AgFeSc₃ in P2₁/m by r2SCAN meta-GGA => mean Bader basin volume (Sc) 14.2 Å³, mean Bader basin volume (Fe) 24.4 Å³, mean Bader basin volume (Ag) 35.0 Å³
Mn₃CoMgO₈ in C2/m by r²SCAN+U => magnetic moment 0.62 μB per atom
CoB in I4₁/amd by r2SCAN meta-GGA => log moment slope with log volume 2.56, hydrostatic bulk modulus 307 GPa
CdInPS in R3m by r²SCAN+rVV10 => hole mass (in the ab plane) 0.36 m_e, hole mass (along c) 2.0 m_e
Al₂FeTa₃C in Fd3̄m by r2SCAN meta-GGA => mean spins with what they induce (Fe) 1.24 μB
NbSnS₂ in P6₃/mmc by r2SCAN meta-GGA => plasma frequency 4.25 eV, rms Fermi velocity 7.52 ×10⁵ m/s, resistivity times mean free path 24.3 ×10⁻¹⁶ Ω m², lowest plasma frequency 2.20 eV, highest plasma frequency 4.97 eV, resistivity times mean free path along best axis 18.3 ×10⁻¹⁶ Ω m²
Rh₁₂SrSi₆ in R3̄m by r2SCAN meta-GGA => interband ε2 (0.5 eV) 72, interband ε2 (0.75 eV) 47, interband ε2 (1 eV) 31, interband ε2 (1.25 eV) 25, interband ε2 (1.5 eV) 20, interband ε2 (2 eV) 18
Sc₄Cu₄K₂S₉ in C2/m by r2SCAN meta-GGA => formation energy -1.54 eV per atom
C₈H₈O₁₄P₂Sn₄ in P2₁/c by r²SCAN+rVV10 => mean Bader charge (Sn) 1.49 e, mean Bader charge (H) 0.06 e, mean Bader charge (C) 0.69 e, mean Bader charge (P) 3.67 e, mean Bader charge (O) -1.38 e
WCu₃O₆ in Pa3̄ by r2SCAN meta-GGA => elastic constant (C11) 202 GPa, elastic constant (C12) 95.1 GPa, elastic constant (C44) 60.7 GPa
kagome SnFe in P6/mmm, 119Sn Mössbauer resonance by r2SCAN meta-GGA => mean isomer shift against CaSnO3 or SnO2 1.90 mm/s
Au4InBiSb2 in I4/mmm by r2SCAN meta-GGA => absorption of a small sphere in water (400 to 700 nm) 7.2 μm²/μm³, absorption of a small sphere in water (700 to 1350 nm) 1.7 μm²/μm³